Simulation summary

| Compound | Symmetry | System | Method | Remark | Energy per atom referenced to the R-3m structure [meV/atom] |
|---|---|---|---|---|---|
| cubic SiSn | Pm-3m | - | GFN1-xTB (tight binding) | - | -94.36 |
| 4H-Ag | - | - | EAM (force field) | - | -0.06 |
| tetragonal CdCl2 | P-4m2 | - | PBE+D3(BJ) | - | 82.69 |
| tetragonal Mg3ZnO4 | P4/mmm | - | PBEsol | - | -2.46 |
| orthorhombic HfSnO4 | Cmmm | - | LDA | doubtful: it includes the strain energy of another functional's geometry | -97.33 |
| cubic FeCl2 | Fm-3m | - | LDA (VWN) | not the ground state; doubtful: it includes the strain energy of another functional's geometry | 404.7 |
| cubic Ni3Fe | Fm-3m | - | MACE-MPA-0 (machine-learned potential) | - | 36.76 |
| O2-LiCoO2 | - | - | WC | doubtful: it includes the strain energy of another functional's geometry | 18.45 |
| cubic MgO | Fm-3m | - | PBE | - | -60.04 |
| hexagonal ScHO2 | P63/mmc | - | LDA | doubtful: it includes the strain energy of another functional's geometry | 2.11 |
| CoFe | R-3m | started as CuPt type | r2SCAN | doubtful: it includes the strain energy of another functional's geometry | -12.59 |
| wurtzite SiGe | P63mc | - | PBE | - | 20.88 |
| In2Te3 | C2/m | - | rev-vdW-DF2 | doubtful: it includes the strain energy of another functional's geometry | 40.29 |
| L10 NiFe | P4/mmm | - | optB88-vdW | doubtful: it includes the strain energy of another functional's geometry | -84.78 |
| tetragonal TiZrO4 | I41/a | - | r2SCAN | doubtful: it includes the strain energy of another functional's geometry | -178.7 |
| CaC2-II | - | - | PBEsol | - | -49.98 |
| tetragonal HfZrO4 | I41/a | - | PBEsol | - | -20.88 |
| beta-MgCl2 | P-3m1 | - | LDA | doubtful: it includes the strain energy of another functional's geometry | 0.06 |
| TiS | P63/mmc | - | PBEsol | doubtful: it includes the strain energy of another functional's geometry | -100.2 |
| β-LiGaO2 | - | - | PBEsol | - | 18.62 |
| PtTe | P63/mmc | - | PET-OMat-S (machine-learned potential) | - | 140.3 |
| norsethite BaMgC2O6 | R-3m | relaxed from the R32 structure | MACE-MPA-0 (machine-learned potential) | - | 0.00 |
| rhombohedral In2PAs | R3m | - | PW91 | - | -215.9 |
| monoclinic LiNiO2 | C2/m | - | WC | doubtful: it includes the strain energy of another functional's geometry | -4.96 |